With hybrid DFT (HSE06), we obtain for K₂BaMnV₂O₈ in P3̄m1 (biaxially strained by -2% in the (112̄0) plane) a calculated band gap of 3.65 eV.
With rVV10, we obtain for MgNi₅ in Cmmm a calculated band gap of 0.00 eV.